Relaxed structures from a DFT study of interstitial B inside the layer in free-standing monolayer 1T-SnS2

They can include metastable forms and reference structures, such as a clean host or a free molecule. Learned potentials proposed many of the starting structures, and made any amorphous part.

A slab (BS72Sn36, charge -2, net moment 1 μB), relaxed in r2SCAN+rVV10:
109
Lattice="21.931 0 0 -10.9655 18.9928 0 0 0 19" pbc="T T F"
S 5.473 1.036 7.798
S 12.822 1.034 7.777
S 16.514 1.007 7.847
S 9.144 1.054 7.775
S 0.005 4.198 7.849
S 3.634 4.206 7.809
S 7.321 4.224 7.783
S 10.969 4.225 7.771
S 14.665 4.206 7.788
S 18.299 4.197 7.838
S -1.814 7.383 7.828
S 1.83 7.379 7.818
S 5.492 7.415 7.806
S 9.146 7.406 7.79
S 12.803 7.418 7.794
S 16.471 7.38 7.806
S -3.633 10.546 7.823
S 0.002 10.544 7.824
S 3.678 10.57 7.842
S 14.619 10.573 7.84
S -5.493 13.714 7.84
S -1.817 13.696 7.805
S 1.859 13.708 7.832
S -3.677 16.868 7.799
S 0.038 16.865 7.788
S 3.71 16.858 7.839
S 1.789 1.008 7.866
S 20.117 1.013 7.929
S 7.321 10.626 7.858
S 10.975 10.628 7.857
S 5.513 13.705 7.915
S 12.785 13.707 7.924
S 9.151 13.97 7.941
S 7.55 16.765 7.919
S 10.751 16.767 7.926
S -7.341 16.862 7.857
B 9.151 15.836 8.429
Sn 9.149 3.165 9.238
Sn 12.806 3.16 9.24
Sn 10.974 6.337 9.247
Sn 0.014 18.989 9.243
Sn 1.834 3.151 9.302
Sn 5.491 3.161 9.262
Sn 16.464 3.15 9.281
Sn -3.645 6.323 9.292
Sn 0.013 6.323 9.301
Sn 3.665 6.329 9.278
Sn 7.323 6.337 9.257
Sn 14.633 6.328 9.259
Sn -5.473 9.492 9.29
Sn -1.816 9.492 9.292
Sn 1.84 9.493 9.296
Sn 5.498 9.507 9.294
Sn 9.149 9.512 9.286
Sn 12.8 9.507 9.288
Sn -3.643 12.662 9.291
Sn 0.01 12.662 9.287
Sn 3.659 12.659 9.345
Sn -5.478 15.825 9.294
Sn -1.816 15.824 9.262
Sn 1.846 15.824 9.278
Sn -7.305 18.984 9.297
Sn -3.647 18.989 9.256
Sn 3.671 18.982 9.272
Sn -1.816 3.161 9.356
Sn -7.292 12.659 9.352
Sn 7.316 12.69 9.414
Sn 10.982 12.691 9.418
Sn 5.509 15.812 9.395
Sn 12.79 15.813 9.41
Sn 7.34 18.973 9.406
Sn 10.958 18.973 9.417
Sn 9.147 15.82 10.632
S 7.341 2.112 10.719
S 10.964 2.112 10.706
S 14.631 2.107 10.73
S 5.504 5.278 10.732
S 9.152 5.266 10.713
S 12.797 5.275 10.714
S 16.447 5.263 10.742
S 7.315 8.438 10.746
S 10.985 8.434 10.74
S 14.615 8.428 10.745
S -3.646 14.781 10.749
S 0.017 14.781 10.743
S 1.833 17.936 10.732
S -1.813 17.952 10.721
S 0.044 2.135 10.824
S 3.667 2.109 10.754
S 18.246 2.133 10.812
S -1.82 5.295 10.786
S 1.848 5.267 10.76
S -3.637 8.435 10.758
S 0.002 8.438 10.763
S 3.682 8.434 10.756
S -5.453 11.6 10.782
S -1.815 11.6 10.757
S 1.821 11.604 10.78
S 5.47 11.567 10.815
S 9.148 11.604 10.837
S 12.826 11.562 10.817
S -7.24 14.772 10.82
S 3.608 14.774 10.806
S -5.461 17.935 10.75
S -9.111 17.961 10.843
S 5.475 17.96 10.824
S 7.108 14.638 11.221
S 11.183 14.635 11.229
S 9.144 18.185 11.215

A slab (BS72Sn36, charge -2, net moment 1 μB), relaxed in r2SCAN+rVV10:
109
Lattice="21.931 0 0 -10.9655 18.9928 0 0 0 19" pbc="T T F"
S 5.472 1.037 7.795
S 12.825 1.035 7.777
S 9.147 1.055 7.768
S 3.632 4.205 7.805
S 7.323 4.225 7.774
S 10.971 4.224 7.765
S 14.667 4.205 7.787
S 18.3 4.196 7.842
S -1.813 7.382 7.821
S 1.83 7.377 7.808
S 5.492 7.416 7.795
S 9.147 7.407 7.78
S 12.805 7.418 7.787
S 16.472 7.379 7.8
S -3.633 10.547 7.812
S 0.002 10.546 7.811
S 3.68 10.573 7.83
S 7.323 10.629 7.85
S 14.619 10.576 7.833
S -5.493 13.717 7.834
S -1.817 13.698 7.794
S 1.86 13.714 7.824
S -3.677 16.869 7.793
S 0.041 16.868 7.783
S 3.711 16.862 7.842
S 1.788 1.009 7.871
S 16.515 1.008 7.854
S 20.118 1.012 7.939
S 0.004 4.195 7.851
S 10.976 10.631 7.852
S 5.516 13.71 7.914
S 12.784 13.711 7.925
S 9.152 13.974 7.942
S 7.552 16.769 7.929
S 10.753 16.77 7.935
S -7.342 16.864 7.859
B 9.152 15.838 8.435
Sn 9.15 3.166 9.23
Sn 12.808 3.161 9.238
Sn 7.323 6.339 9.246
Sn 10.976 6.338 9.238
Sn -3.646 18.991 9.249
Sn 0.015 18.99 9.239
Sn 1.834 3.153 9.304
Sn 5.492 3.162 9.256
Sn 16.466 3.152 9.286
Sn -3.644 6.324 9.288
Sn 0.014 6.325 9.295
Sn 3.666 6.33 9.268
Sn 14.634 6.33 9.255
Sn -5.472 9.493 9.281
Sn -1.815 9.494 9.28
Sn 1.841 9.494 9.283
Sn 5.498 9.509 9.283
Sn 9.149 9.514 9.277
Sn 12.801 9.508 9.282
Sn -7.29 12.66 9.347
Sn -3.642 12.663 9.279
Sn 0.011 12.663 9.275
Sn 3.659 12.66 9.337
Sn -5.477 15.826 9.29
Sn -1.815 15.825 9.254
Sn 1.846 15.826 9.275
Sn -7.303 18.985 9.298
Sn 3.672 18.984 9.277
Sn -1.816 3.163 9.363
Sn 7.317 12.692 9.411
Sn 10.983 12.691 9.419
Sn 5.509 15.814 9.403
Sn 12.792 15.814 9.415
Sn 7.34 18.975 9.417
Sn 10.96 18.975 9.427
Sn 9.149 15.818 10.639
S 7.343 2.115 10.711
S 10.963 2.114 10.701
S 14.63 2.11 10.733
S 5.505 5.282 10.723
S 9.152 5.267 10.703
S 12.796 5.278 10.709
S 16.448 5.267 10.742
S -3.634 8.439 10.75
S 3.682 8.435 10.744
S 7.314 8.438 10.735
S 10.985 8.435 10.732
S 14.617 8.431 10.738
S -1.815 11.601 10.745
S -3.644 14.78 10.741
S 0.018 14.781 10.734
S -5.458 17.936 10.748
S 1.83 17.936 10.731
S -1.812 17.953 10.714
S 0.046 2.138 10.832
S 3.67 2.112 10.754
S 18.248 2.137 10.821
S -1.817 5.3 10.786
S 1.85 5.271 10.756
S 0.003 8.442 10.752
S -5.449 11.601 10.773
S 1.82 11.604 10.769
S 5.469 11.565 10.809
S 9.149 11.603 10.833
S 12.829 11.562 10.814
S -7.236 14.771 10.819
S 3.605 14.773 10.805
S -9.107 17.962 10.85
S 5.473 17.963 10.834
S 7.11 14.637 11.228
S 11.184 14.635 11.235
S 9.145 18.183 11.226

A slab (BS72Sn36, charge -2, net moment 3 μB), relaxed in r2SCAN+rVV10:
109
Lattice="21.931 0 0 -10.9655 18.9928 0 0 0 19" pbc="T T F"
S 5.466 1.044 7.818
S 9.141 1.038 7.783
S 12.822 1.043 7.785
S 3.648 4.21 7.828
S 7.298 4.226 7.788
S 10.986 4.227 7.772
S 14.646 4.212 7.795
S -1.814 7.373 7.846
S 1.827 7.386 7.834
S 5.487 7.396 7.805
S 9.143 7.409 7.786
S 12.803 7.401 7.791
S 16.472 7.391 7.82
S -3.652 10.557 7.836
S 0.017 10.554 7.833
S 3.662 10.574 7.837
S 7.338 10.626 7.845
S 10.955 10.629 7.848
S 14.632 10.581 7.842
S -1.821 13.708 7.819
S 1.857 13.704 7.831
S -3.664 16.879 7.812
S 0.018 16.876 7.794
S 3.738 16.865 7.843
S 1.783 1.002 7.888
S 16.516 1.002 7.854
S 20.12 1.027 7.948
S -0.01 4.204 7.872
S 18.314 4.206 7.856
S -5.497 13.71 7.852
S 5.519 13.732 7.912
S 12.779 13.739 7.935
S 9.151 13.973 7.928
S 7.542 16.762 7.931
S 10.763 16.764 7.948
S -7.377 16.869 7.878
B 9.15 15.83 8.437
Sn 9.147 3.166 9.245
Sn 12.804 3.163 9.246
Sn 10.973 6.334 9.245
Sn 7.317 0 9.271
Sn 10.978 0 9.25
Sn 1.833 3.161 9.327
Sn 5.491 3.164 9.279
Sn 16.462 3.161 9.295
Sn -3.647 6.331 9.311
Sn 0.012 6.331 9.323
Sn 3.663 6.332 9.292
Sn 7.32 6.334 9.257
Sn 14.631 6.332 9.267
Sn -5.474 9.496 9.302
Sn -1.817 9.497 9.31
Sn 1.838 9.496 9.304
Sn 5.494 9.504 9.286
Sn 9.146 9.505 9.274
Sn 12.8 9.503 9.285
Sn -3.644 12.665 9.305
Sn 0.009 12.664 9.296
Sn 3.658 12.66 9.339
Sn -5.48 15.827 9.309
Sn -1.818 15.827 9.275
Sn 1.843 15.826 9.28
Sn -7.306 18.991 9.317
Sn 3.671 18.989 9.276
Sn -1.819 3.174 9.378
Sn -7.294 12.659 9.36
Sn 7.317 12.685 9.397
Sn 10.977 12.684 9.406
Sn 5.509 15.815 9.395
Sn 12.784 15.815 9.426
Sn 7.338 18.984 9.415
Sn 10.954 18.985 9.437
Sn 9.142 15.823 10.637
S 7.322 2.109 10.735
S 10.982 2.108 10.716
S 14.617 2.105 10.739
S 5.505 5.277 10.743
S 9.151 5.284 10.718
S 12.793 5.272 10.718
S 7.329 8.44 10.74
S 10.965 8.436 10.734
S -1.812 17.946 10.731
S 1.837 17.946 10.736
S 0.024 2.139 10.848
S 3.678 2.109 10.778
S 18.26 2.137 10.829
S -1.822 5.294 10.808
S 1.847 5.286 10.784
S 16.444 5.281 10.759
S -3.657 8.439 10.778
S 0.02 8.442 10.783
S 3.668 8.439 10.763
S 14.627 8.43 10.752
S -5.459 11.598 10.792
S -1.815 11.621 10.773
S 1.827 11.605 10.782
S 5.476 11.58 10.805
S 9.146 11.599 10.821
S 12.815 11.574 10.816
S -7.268 14.771 10.831
S -3.633 14.777 10.765
S 0.005 14.779 10.752
S 3.631 14.774 10.803
S -5.467 17.946 10.768
S 5.48 17.938 10.825
S -9.124 17.938 10.856
S 7.093 14.642 11.209
S 11.19 14.642 11.221
S 9.141 18.185 11.228

A slab (BS72Sn36, charge -2, net moment 1 μB), relaxed in r2SCAN+rVV10:
109
Lattice="21.931 0 0 -10.9655 18.9928 0 0 0 19" pbc="T T F"
S 5.459 1.049 7.783
S 9.128 1.062 7.763
S 12.819 1.054 7.78
S -0.016 4.204 7.847
S 3.622 4.209 7.795
S 7.305 4.219 7.763
S 10.965 4.227 7.764
S 14.65 4.209 7.795
S 18.288 4.211 7.846
S -1.832 7.402 7.828
S 1.823 7.403 7.809
S 5.475 7.428 7.788
S 9.143 7.42 7.778
S 12.791 7.427 7.792
S 16.465 7.402 7.811
S -3.65 10.549 7.825
S -0.003 10.556 7.824
S 3.667 10.575 7.836
S 10.962 10.607 7.85
S 14.612 10.577 7.84
S -5.513 13.722 7.841
S -1.822 13.715 7.805
S 1.848 13.725 7.835
S -3.688 16.87 7.792
S 0.026 16.865 7.787
S 1.758 1.022 7.863
S 16.489 1.037 7.853
S 20.12 1.051 7.93
S 7.324 10.626 7.852
S 5.52 13.744 7.927
S 12.789 13.747 7.928
S 9.124 13.979 7.931
S -7.384 16.849 7.862
S 7.523 16.75 7.928
S 3.722 16.867 7.853
S 10.744 16.762 7.952
B 9.127 15.831 8.437
Sn 7.3 0.003 9.24
Sn 10.967 0.005 9.238
Sn 5.475 3.166 9.242
Sn 9.135 3.17 9.223
Sn 12.794 3.169 9.243
Sn 7.31 6.34 9.237
Sn 10.963 6.34 9.241
Sn 14.628 0.005 9.282
Sn 1.817 3.162 9.295
Sn 16.451 3.166 9.293
Sn -3.659 6.337 9.297
Sn 0.001 6.337 9.296
Sn 3.654 6.338 9.261
Sn 14.62 6.338 9.265
Sn -5.486 9.501 9.294
Sn -1.828 9.504 9.293
Sn 1.832 9.504 9.29
Sn 5.49 9.513 9.284
Sn 9.141 9.51 9.28
Sn 12.789 9.509 9.287
Sn -3.657 12.671 9.292
Sn 0.002 12.673 9.288
Sn 3.655 12.668 9.349
Sn -5.499 15.831 9.29
Sn -1.83 15.833 9.257
Sn 1.839 15.835 9.282
Sn -7.327 18.99 9.288
Sn 18.293 0.001 9.412
Sn -1.831 3.18 9.36
Sn -7.308 12.662 9.353
Sn 7.315 12.692 9.413
Sn 10.968 12.686 9.41
Sn 5.506 15.825 9.414
Sn 12.768 15.815 9.428
Sn 10.936 18.989 9.426
Sn 9.14 15.836 10.64
S 3.658 2.127 10.742
S 7.318 2.121 10.7
S 10.948 2.128 10.7
S 14.61 2.123 10.741
S 5.486 5.273 10.712
S 9.139 5.264 10.699
S 12.773 5.273 10.716
S 3.668 8.443 10.743
S 7.309 8.444 10.732
S 10.966 8.437 10.736
S 14.606 8.446 10.749
S -3.656 14.798 10.745
S 0 14.793 10.74
S -5.473 17.94 10.74
S -1.837 17.95 10.71
S 1.822 17.943 10.734
S 0.025 2.158 10.826
S 18.241 2.167 10.823
S -1.835 5.302 10.789
S 1.846 5.274 10.75
S 16.437 5.274 10.753
S -3.651 8.453 10.762
S -0.002 8.459 10.76
S -5.471 11.599 10.784
S -1.821 11.609 10.757
S 1.807 11.602 10.779
S 5.475 11.565 10.813
S 9.121 11.58 10.835
S 12.82 11.557 10.818
S -7.262 14.779 10.822
S 3.608 14.795 10.813
S -9.136 17.947 10.846
S 5.447 17.945 10.837
S 7.093 14.65 11.221
S 11.182 14.664 11.237
S 9.149 18.191 11.237

A slab (BS72Sn36, charge +2, net moment 1 μB), relaxed in HSE06:
109
Lattice="21.9573 0 0 -10.9787 19.0156 0 0 0 19" pbc="T T F"
S 5.473 1.047 7.818
S 9.149 1.049 7.808
S 12.825 1.046 7.818
S 3.641 4.214 7.841
S 7.313 4.229 7.808
S 10.985 4.229 7.808
S 14.658 4.214 7.84
S 5.49 7.418 7.841
S 9.149 7.414 7.818
S 12.808 7.418 7.841
S -3.679 16.892 7.841
S 0.02 16.892 7.842
S 1.764 0.997 7.904
S 16.534 0.996 7.903
S -0.02 4.199 7.897
S 18.319 4.199 7.897
S -1.83 7.388 7.88
S 1.825 7.398 7.865
S 16.473 7.398 7.864
S -3.665 10.568 7.88
S 0.006 10.568 7.88
S 3.672 10.595 7.899
S 14.626 10.595 7.898
S 7.338 10.651 7.904
S 10.96 10.651 7.904
S -5.522 13.729 7.898
S -1.829 13.728 7.865
S 1.863 13.729 7.899
S -7.403 16.876 7.903
S 3.744 16.876 7.905
S 20.129 0.992 8.005
S 5.545 13.766 8.006
S 12.754 13.765 8.005
S 9.149 13.991 8.028
S 7.543 16.773 8.029
S 10.757 16.774 8.029
B 9.15 15.845 8.309
Sn 3.677 0.01 9.286
Sn 7.324 0.003 9.268
Sn 10.974 0.003 9.268
Sn 14.621 0.01 9.286
Sn 1.835 3.183 9.322
Sn 5.494 3.172 9.267
Sn 9.149 3.169 9.251
Sn 12.804 3.172 9.267
Sn 16.463 3.183 9.322
Sn -3.661 6.348 9.331
Sn 0.002 6.348 9.332
Sn 3.658 6.339 9.296
Sn 7.319 6.333 9.268
Sn 10.979 6.333 9.268
Sn 14.64 6.339 9.296
Sn -5.482 9.501 9.332
Sn -1.83 9.508 9.33
Sn 1.822 9.501 9.332
Sn 5.48 9.496 9.323
Sn 9.149 9.487 9.286
Sn 12.818 9.497 9.323
Sn -3.65 12.674 9.332
Sn -0.01 12.674 9.332
Sn -5.475 15.844 9.322
Sn -1.83 15.845 9.297
Sn 1.815 15.844 9.324
Sn -1.83 3.21 9.399
Sn -7.283 12.657 9.399
Sn 3.624 12.656 9.4
Sn -0.004 0.047 9.454
Sn 18.303 0.046 9.453
Sn 7.276 12.657 9.454
Sn 11.021 12.658 9.453
Sn -9.11 15.82 9.453
Sn 5.451 15.819 9.455
S 3.66 2.1 10.742
S 7.319 2.113 10.711
S 10.979 2.113 10.711
S 14.639 2.1 10.741
S 5.495 5.279 10.725
S 9.149 5.282 10.711
S 12.804 5.279 10.725
S 7.331 8.458 10.742
S 10.968 8.458 10.742
Sn 9.149 15.847 10.676
S -5.5 17.966 10.742
S -1.83 17.965 10.726
S 1.842 17.966 10.743
S 0.015 2.148 10.845
S 18.284 2.147 10.844
S -1.83 5.309 10.809
S 1.839 5.285 10.767
S 16.459 5.285 10.767
S 3.662 8.442 10.768
S 14.636 8.442 10.767
S -3.66 8.451 10.784
S 0 8.451 10.784
S -5.466 11.607 10.809
S -1.83 11.621 10.784
S 1.806 11.607 10.81
S 5.466 11.591 10.846
S 12.831 11.591 10.845
S 9.149 11.664 10.809
S -7.282 14.785 10.845
S -3.653 14.797 10.768
S -0.007 14.797 10.768
S 3.622 14.785 10.846
S -9.185 17.938 10.809
S 5.527 17.938 10.809
S 7.112 14.67 11.192
S 11.187 14.67 11.192
S 9.149 18.2 11.192

A slab (BS72Sn36, charge +1), relaxed in HSE06:
109
Lattice="21.9573 0 0 -10.9787 19.0156 0 0 0 19" pbc="T T F"
S 5.468 1.045 7.81
S 9.149 1.049 7.794
S 12.83 1.044 7.81
S 3.639 4.212 7.825
S 7.312 4.23 7.795
S 10.986 4.23 7.794
S 14.66 4.213 7.826
S 1.824 7.399 7.844
S 5.49 7.421 7.826
S 9.149 7.419 7.81
S 12.808 7.421 7.826
S 16.474 7.398 7.844
S -1.829 13.727 7.844
S -3.682 16.891 7.825
S 0.023 16.891 7.826
S 1.765 0.991 7.892
S 16.534 0.991 7.893
S -0.021 4.202 7.874
S 18.319 4.202 7.875
S -1.83 7.389 7.858
S -3.665 10.567 7.858
S 0.006 10.567 7.858
S 3.67 10.595 7.875
S 14.628 10.595 7.875
S 7.343 10.654 7.893
S 10.955 10.654 7.893
S -5.521 13.727 7.875
S 1.862 13.728 7.875
S -7.408 16.879 7.893
S 3.749 16.879 7.894
S 20.127 0.999 7.98
S 5.54 13.763 7.981
S 12.759 13.762 7.98
S 9.149 13.976 7.987
S 7.529 16.781 7.987
S 10.769 16.782 7.987
B 9.149 15.846 8.48
Sn 9.149 3.169 9.236
Sn 3.662 0.001 9.286
Sn 7.319 0 9.252
Sn 10.979 0.001 9.252
Sn 14.636 0.002 9.285
Sn 1.825 3.166 9.302
Sn 5.49 3.169 9.253
Sn 12.809 3.169 9.252
Sn 16.473 3.166 9.303
Sn -3.661 6.341 9.308
Sn 0.002 6.341 9.308
Sn 3.658 6.339 9.276
Sn 7.32 6.339 9.252
Sn 10.979 6.339 9.252
Sn 14.64 6.34 9.276
Sn -5.488 9.505 9.308
Sn -1.83 9.508 9.307
Sn 1.829 9.505 9.309
Sn 5.49 9.513 9.304
Sn 9.149 9.505 9.285
Sn 12.808 9.514 9.303
Sn -3.657 12.677 9.308
Sn -0.003 12.677 9.308
Sn -5.494 15.844 9.303
Sn -1.83 15.844 9.276
Sn 1.835 15.844 9.304
Sn -1.83 3.186 9.374
Sn -7.305 12.669 9.374
Sn 3.645 12.669 9.373
Sn 7.316 12.699 9.432
Sn 10.982 12.7 9.431
Sn 5.507 15.833 9.432
Sn 12.791 15.833 9.43
Sn 7.341 19.007 9.43
Sn 10.958 19.007 9.43
S 3.665 2.107 10.728
S 7.322 2.114 10.694
S 10.977 2.114 10.694
S 14.633 2.107 10.728
S 1.839 5.283 10.743
S 5.495 5.28 10.706
S 9.149 5.28 10.694
S 12.803 5.279 10.706
S 16.459 5.283 10.743
S 3.664 8.443 10.743
S 7.328 8.449 10.729
S 10.971 8.45 10.728
S 14.634 8.443 10.743
S -3.654 14.798 10.743
S -0.005 14.798 10.744
Sn 9.15 15.847 10.671
S -5.491 17.967 10.728
S -1.83 17.965 10.706
S 1.833 17.968 10.729
S 0.018 2.135 10.811
S 18.281 2.135 10.812
S -1.829 5.302 10.781
S -3.661 8.451 10.757
S 0.001 8.45 10.757
S -5.472 11.611 10.781
S -1.83 11.622 10.757
S 1.813 11.611 10.781
S 5.479 11.595 10.813
S 9.149 11.635 10.812
S 12.819 11.595 10.812
S -7.291 14.794 10.812
S 3.632 14.793 10.813
S -9.161 17.952 10.811
S 5.503 17.952 10.812
S 7.086 14.655 11.206
S 11.213 14.655 11.205
S 9.15 18.23 11.205

A slab (BS72Sn36, net moment 1 μB), relaxed in HSE06:
109
Lattice="21.9573 0 0 -10.9787 19.0156 0 0 0 19" pbc="T T F"
S 5.475 1.042 7.799
S 12.832 1.039 7.808
S 9.154 1.052 7.788
S 3.637 4.215 7.811
S 7.321 4.235 7.786
S 10.985 4.233 7.788
S 14.667 4.213 7.816
S -1.827 7.384 7.838
S 1.826 7.39 7.825
S 5.494 7.423 7.812
S 9.152 7.42 7.798
S 12.811 7.421 7.811
S 16.478 7.388 7.825
S -3.654 10.564 7.832
S 0.002 10.565 7.834
S -5.509 13.728 7.847
S -1.825 13.72 7.819
S -3.678 16.894 7.808
S 0.029 16.893 7.814
S 1.774 0.994 7.876
S 16.529 0.991 7.888
S -0.014 4.2 7.86
S 18.316 4.199 7.863
S 3.673 10.595 7.857
S 14.631 10.593 7.852
S 7.333 10.662 7.879
S 10.969 10.661 7.875
S 1.859 13.73 7.857
S 12.773 13.733 7.946
S -7.372 16.886 7.864
S 3.722 16.885 7.883
S 20.127 0.991 7.968
S 5.529 13.738 7.96
S 9.15 13.986 7.978
S 7.543 16.793 7.967
S 10.754 16.792 7.956
B 9.151 15.86 8.464
Sn 7.323 0 9.243
Sn 10.982 0 9.249
Sn 5.493 3.169 9.242
Sn 9.152 3.172 9.23
Sn 12.812 3.169 9.248
Sn 7.323 6.346 9.241
Sn 10.98 6.346 9.242
Sn 1.829 3.16 9.288
Sn 16.476 3.159 9.295
Sn -3.657 6.335 9.29
Sn 0.005 6.335 9.289
Sn 3.662 6.34 9.261
Sn 14.643 6.34 9.262
Sn -5.485 9.506 9.284
Sn -1.826 9.507 9.282
Sn 1.832 9.506 9.287
Sn 5.493 9.521 9.288
Sn 9.152 9.521 9.272
Sn 12.81 9.521 9.285
Sn -7.302 12.675 9.346
Sn -3.653 12.679 9.281
Sn 0 12.679 9.285
Sn -5.488 15.846 9.281
Sn -1.826 15.846 9.26
Sn 1.835 15.845 9.294
Sn -7.313 19.013 9.274
Sn 3.66 19.012 9.291
Sn -1.826 3.173 9.363
Sn 3.649 12.675 9.356
Sn 7.315 12.712 9.424
Sn 10.989 12.712 9.418
Sn 5.504 15.835 9.423
Sn 12.802 15.835 9.4
Sn 7.34 18.996 9.426
Sn 10.964 18.996 9.416
S 3.668 2.108 10.716
S 7.33 2.117 10.686
S 10.972 2.118 10.69
S 14.636 2.112 10.726
S 1.842 5.282 10.726
S 5.499 5.287 10.694
S 9.152 5.285 10.685
S 12.805 5.289 10.697
S 16.463 5.284 10.729
S -3.653 8.449 10.734
S 0 8.448 10.735
S 3.67 8.442 10.726
S 14.634 8.444 10.724
S 7.324 8.451 10.716
S 10.981 8.452 10.714
S -1.828 11.62 10.732
S -3.654 14.797 10.723
S -0.003 14.796 10.729
Sn 9.155 15.838 10.655
S -5.481 17.966 10.716
S -1.828 17.974 10.699
S 1.825 17.967 10.728
S 0.033 2.13 10.8
S 18.275 2.132 10.806
S -1.826 5.306 10.764
S -5.466 11.617 10.755
S 1.811 11.615 10.761
S 5.473 11.592 10.802
S 9.154 11.642 10.804
S 12.832 11.594 10.794
S -7.267 14.792 10.79
S 3.612 14.789 10.806
S -9.141 17.978 10.802
S 5.491 17.981 10.821
S 7.108 14.648 11.214
S 11.204 14.649 11.202
S 9.155 18.22 11.196

A slab (BS72Sn36, charge -1), relaxed in HSE06:
109
Lattice="21.9573 0 0 -10.9787 19.0156 0 0 0 19" pbc="T T F"
S 12.818 1.05 7.73
S 16.518 1.012 7.747
S 9.147 1.051 7.727
S 7.315 4.232 7.723
S 10.978 4.235 7.695
S 14.665 4.227 7.697
S 18.325 4.214 7.749
S -1.82 7.385 7.749
S 5.49 7.418 7.749
S 9.15 7.414 7.708
S 12.811 7.424 7.696
S 16.482 7.4 7.716
S -3.66 10.566 7.743
S 14.644 10.595 7.746
S -1.841 13.721 7.742
S 7.766 16.933 7.701
S 1.791 0.999 7.833
S 5.477 1.046 7.753
S 0.003 4.207 7.792
S 3.645 4.212 7.761
S 1.824 7.381 7.76
S -0.008 10.556 7.752
S 3.649 10.561 7.794
S 7.343 10.652 7.82
S 10.978 10.661 7.755
S 5.52 13.539 7.818
S -5.507 13.734 7.771
S 1.83 13.718 7.765
S -7.368 16.891 7.818
S -3.684 16.899 7.75
S -0.008 16.893 7.752
S 3.584 16.935 7.758
S 20.172 1.026 7.881
S 12.802 13.758 7.859
S 9.17 14.013 7.88
S 10.878 16.797 7.91
B 9.215 15.906 8.343
Sn 12.815 3.169 9.143
Sn 10.982 6.349 9.137
Sn 14.644 6.335 9.144
Sn 3.668 0.002 9.236
Sn 7.329 0.003 9.192
Sn 16.481 3.141 9.169
Sn 1.83 3.16 9.241
Sn 5.497 3.173 9.19
Sn 9.157 3.173 9.159
Sn 0.006 6.333 9.216
Sn 3.663 6.345 9.205
Sn 18.3 6.327 9.183
Sn 7.325 6.353 9.172
Sn -5.486 9.503 9.181
Sn -1.825 9.505 9.194
Sn 1.832 9.503 9.218
Sn 5.495 9.533 9.227
Sn 9.15 9.528 9.173
Sn 12.806 9.527 9.165
Sn -3.651 12.678 9.199
Sn 0.007 12.681 9.199
Sn -5.485 15.848 9.221
Sn -1.827 15.847 9.194
Sn 1.841 15.843 9.22
Sn 0.015 19.013 9.186
Sn 3.676 18.999 9.206
Sn -1.826 3.168 9.27
Sn -7.305 12.672 9.253
Sn 3.655 12.684 9.271
Sn 10.974 12.727 9.288
Sn 5.509 15.839 9.293
Sn 12.809 15.837 9.347
Sn 7.331 18.964 9.274
Sn 7.292 12.736 9.393
Sn 10.959 18.999 9.369
Sn 9.125 15.823 10.541
S 7.331 2.125 10.628
S 10.97 2.132 10.612
S 14.62 2.145 10.608
S 5.505 5.285 10.634
S 9.161 5.291 10.602
S 12.803 5.301 10.586
S 16.46 5.282 10.61
S -3.662 8.444 10.633
S 7.334 8.44 10.642
S 14.634 8.443 10.608
S 10.985 8.451 10.601
S -1.834 11.615 10.647
S -0.03 14.793 10.649
S -1.837 17.978 10.641
S 0.039 2.139 10.743
S 3.682 2.119 10.671
S 18.291 2.136 10.672
S -1.828 5.306 10.672
S 1.843 5.284 10.669
S -0.007 8.442 10.658
S 3.669 8.428 10.667
S -5.47 11.606 10.661
S 1.801 11.597 10.675
S 9.186 11.605 10.693
S 12.825 11.594 10.678
S 3.518 14.734 10.736
S -7.266 14.787 10.718
S -3.659 14.791 10.654
S -5.475 17.968 10.667
S 1.808 17.978 10.663
S 5.458 11.564 10.755
S -9.124 17.972 10.752
S 5.484 18.184 10.767
S 11.234 14.661 11.066
S 9.166 18.21 11.1
S 7.302 14.48 11.305
